First-principles data

Compound & System & Method & Energy relative to the unstrained structure [meV per atom] & Average of the two in-plane principal stresses (tension taken as positive) [GPa] \\
\hline
rock-salt CTi & under biaxial strain of +3% in the (111) plane & MEAM (force field) & 25.38 & 11.93 \\